Simulation summary

Calculations on ordered In0.5Al0.5Sb0.25As0.75 (space group Cm, No. 8) with PBEsol yield a polycrystalline transverse sound velocity of 2.480 km/s and a θ_D^el of 274.9 K. With r2SCAN, we obtain for Bi2MoO6 (space group I-42m, No. 121) a calculated min. direct gap of 3.236 eV. With r2SCAN, we obtain for Sc4HfCd (space group P4/mmm) a formation enthalpy of -0.1 eV atom⁻¹. Calculations on PtCd2 (space group Cmcm) with HSE06 yield a density of states N(E) averaged over approximately E_F ± 0.2 eV of 0.279 states/eV per atom. Calculations on ZnGaAlSeTe3 (space group P1, No. 1) (on the lattice of ZnInAlSeTe3) with PBEsol (remark: without LO-TO splitting) yield a highest phonon wavenumber at q = 0 (without LO–TO splitting) of 323 cm⁻¹. With HSEsol, we obtain for W3N (space group P6322, No. 182) a V/N of 13 Å³ per atom. With PBEsol, we obtain for SrSiO3 (space group Pm-3m) (-0.8% uniaxial strain along [110]) an E(ε) − E(0) of 0.880 meV per atom and a stress along the uniaxial loading direction (positive for tension) of -3.272 GPa. With PBEsol, we obtain for Nb2PtAu (space group Cmmm, No. 65) an incompressibility of 229 GPa. With r2SCAN, we obtain for Rb2SrSn2Se4 (space group C2/m, No. 12) a V/N of 33 Å³ per atom. Calculations on La4SeS3Cl4 (space group Pm, No. 6) with r2SCAN yield a static ε_r of 20. Calculations on Ba2GeO4 (space group I4/mmm, No. 139) (on the lattice of Ba2SnO4) with PBEsol (remark: without LO-TO splitting) yield a highest phonon wavenumber at q = 0 (without LO–TO splitting) of 517 cm⁻¹. With LDA, we obtain for Ta4NbBi (space group Amm2, No. 38) a calculated band gap of 0.0 eV. Calculations on SrPt2As2 (space group I4/mmm, No. 139) with PBEsol (remark: without LO-TO splitting) yield a highest phonon wavenumber at q = 0 (without LO–TO splitting) of 202 cm⁻¹. Calculations on Bi2STeCl2 (space group P3m1, No. 156) with HSE06+D3 yield a V/N of 31 Å³ per atom. Calculations on ordered K0.5Na1.5PtH2 (space group P-4m2, No. 115) with r2SCAN yield a static ε_r of 8. Calculations on SnSi7 (space group Pm) with HSE06 yield a calculated min. direct gap of 0.587 eV. Calculations on GdLaO2 (space group C2/m, No. 12) with SevenNet-l3i5 (machine-learned potential) yield a V/N of 16 Å³ per atom. Calculations on Sr4MnPdO6 (space group C2/m, No. 12) with PBEsol yield a V/N of 14 Å³ per atom. Calculations on GaGe (space group P4/nmm, No. 129) (on the lattice of SnGe) with PBEsol yield a direction-averaged Drude plasma frequency of 8.514 eV, a Drude ħω_p (ab-plane component) of 8.835 eV, a Drude ħω_p (c-axis component) of 7.831 eV, a (ρλ)_avg over directions of 8.600 10⁻¹⁶ Ω m², an ab-plane ρ × λ of 7.798 10⁻¹⁶ Ω m² and a c-axis resistivity–mean free path product of 10.83 10⁻¹⁶ Ω m². With r2SCAN+SOC, we obtain for LaInSiSn (space group Pmmm, No. 47) a density of states N(E) averaged over approximately E_F ± 0.2 eV of 0.475 states/eV per atom and an average Fermi velocity of 7.337 10⁵ m/s. With MEAM (force field), we obtain for rock-salt TiN (+0.5% biaxial strain in the (001) plane) an E(ε) − E(0) of 1.026 meV per atom and an average in-plane stress (σ_xx + σ_yy)/2 (tensile > 0) of 3.412 GPa. With PBEsol, we obtain for Sc4C3 (space group I-43d, No. 220) a minimum optical phonon frequency ω_min at the Γ point (imaginary modes negative) of 154.4 cm⁻¹. With HISS, we obtain for TiSn3S3Se5 (space group P3m1) (+1.6% uniaxial strain along [1-100]) (remark: doubtful: the cells may differ in a second way, such as a distortion that only some of them made, so their differences needn't come from the stated change) a calculated band gap of 1.2 eV. With MACE-MPA-0 (machine-learned potential), we obtain for Ba2Y2O5 (space group Ima2, No. 46) a V/N of 19 Å³ per atom.